r2SCAN gives Zr on Al's site in PtAl2 [Fm-3m] (remark: not checked against measurements) a Zr impurity formation energy, referenced to bulk Zr and bulk Al of 0.47 eV. r2SCAN on r2SCAN+rVV10 geometries predicts that one Ar atom in amorphous CaMgSi2O6 network (energetically preferred site in one glass model, centered 2.65 Å from the nearest atom of the unperturbed network, closest approach Ar–Ca at 2.78 Å) (remark: not checked against measurements; a learned potential made the glass) has an E(host + dissolved gas) − E(host) − E(free gas) of 0.93 eV. r2SCAN+rVV10 on r2SCAN geometries predicts that an excess Ir atom in non-crystalline Y2Si2O7 (charge state +3, E_F at midgap, averaged over the lowest-energy site of each cell) (remark: not checked against measurements; a learned potential made the glass; the glass settled further in some cells) has a formation energy in the Ir-rich limit (bulk Ir reference) of 4.73 eV and a solution energy referenced to the isolated Ir atom of -2.85 eV. r2SCAN+rVV10 on r2SCAN geometries gives an excess Ca atom in non-crystalline La2Si2O7 (charge state 0, ground-state site in each structural model, averaged over models) (remark: not checked against measurements; a learned potential made the glass) a formation energy in the Ca-rich limit (bulk Ca reference) of -1.28 eV and a solution energy referenced to the isolated Ca atom of -3.52 eV. optB86b-vdW on r2SCAN geometries predicts that Zn on C's site in Ti2AlC [P63/mmc] (remark: not checked against measurements) has a dissolution energy of Zn with bulk Zn and diamond as reference states of 5.49 eV. optB86b-vdW on r2SCAN geometries predicts that substitutional Sb on the Rh site in cubic rhodium aluminide [Pm-3m] (chemical potentials bounded by the elemental phases or spontaneous vacancy formation, competing compounds not considered) (remark: not checked against measurements; may not be converged with the cell's size) has a heat of solution of bulk antimony at the Rh-rich limit of 5.14 eV and a heat of solution of bulk antimony at the Al-rich limit of 3.41 eV. PBEsol on r2SCAN geometries gives Mo in an interstitial position in orthorhombic dinickel silicide [Pnma] (remark: not checked against measurements; it pushes an atom of Ni off its site) a Mo defect formation energy (reference: elemental bulk Mo) of 4.04 eV. RPBE on r2SCAN geometries gives substitutional Ga on the Si site in hexagonal pentatitanium trisilicide [P63/mcm] (chemical potentials bounded by the elemental phases or spontaneous vacancy formation, competing compounds not considered) (remark: not checked against measurements) a heat of solution of bulk gallium at the Ti-rich limit of -1.12 eV and a heat of solution of bulk gallium at the Si-rich limit of 0.89 eV.